{"compound": "the reaction CCCHCCHCC* → CCHCCHCC* + C* on Ru(10-15)", "method": "rev-vdW-DF2", "remark": "not checked against measurements", "reaction energy with each species adsorbed separately [eV]": -0.17}
{"compound": "Ti(CH3)2* decomposition to Ti(CH3)* and CH3* over the Si-terminated (210) facet of TiSi (lattice parameters ordered b < c < a)", "method": "RPBE//rev-vdW-DF2", "remark": "this method puts whole depositions too far uphill", "reaction energy with each species adsorbed separately [eV]": 0.91}
{"compound": "the reaction SiCl2N(C(CH3)(NCH(CH3)2))(CH(CH3)2)* → SiClN(C(CH3)(NCH(CH3)2))(CH(CH3)2)* + Cl* on Ni-terminated δ-Ni2Si(100) (axes b < a < c)", "method": "RPBE//rev-vdW-DF2", "remark": "not checked against measurements", "reaction energy with each species adsorbed separately [eV]": -0.52}
{"compound": "β-Si3N4(0001) with surface group densities of 6.0 nm⁻² (OH) and 6.0 nm⁻² (NH)", "system": "reaction O-H* + RuO4 → O-RuO3(OH)*, 1.50 nm² surface unit cell", "method": "HSE06-D3(BJ)//r²SCAN+rVV10", "remark": "not checked against measurements; its electronic state is in doubt; the slab has a lower form", "ΔE_rxn (separated reactants → adsorbed products, surface annealed) [eV]": 0.69}
{"compound": "bare Cu(111) surface", "system": "reaction Ru(tmm)(CO)3 → Ru(tmm)(CO)2* + CO* (Ru(tmm)(CO)3 = tricarbonyl(trimethylenemethane)ruthenium) at a full inhibitor layer of pyridine (bound by pyridine → C5H4N* + ½ H2; 4.7 per nm²), 1.48 nm² surface unit cell", "method": "r²SCAN+rVV10", "remark": "not checked against measurements; a surface atom is drawn up, over an unknown barrier", "reaction energy from the separated reactants to the adsorbed products [eV]": 1.76}
{"compound": "aminated monoclinic HfO2(001), with 3.8 bridging NH2 and 3.8 bridging OH per nm²", "system": "etch step *Hf + *OH + HF(g) + NH3(g) → *Hf-F + H2O(g) + NH3(g) (HF turning OH into H2O, with NH3 as the proton's relay), 1.06 nm² cell", "method": "r²SCAN+rVV10", "remark": "not checked against measurements; other bonds change too; the surface is metastable, as it has a lower form", "ΔE_r from isolated reactants to desorbed products [eV]": -0.32, "reaction energy before product desorption, relative to the separated reactants [eV]": -1.90, "energy required to desorb both product molecules into the gas phase [eV]": 1.58}
{"compound": "surface reaction CH3C(CH3)NCCH_ads → CH3C(CH2)NCCH_ads + H_ads on CoSi(100), Co/Si termination", "method": "RPBE//rev-vdW-DF2", "remark": "not checked against measurements", "reaction energy with each species adsorbed separately [eV]": 0.16}
{"compound": "bond scission of adsorbed SiH2OH that gives SiHOH* and H* on tungsten (110)", "method": "RPBE//rev-vdW-DF2", "remark": "not checked against measurements", "reaction energy with each species adsorbed separately [eV]": -0.42}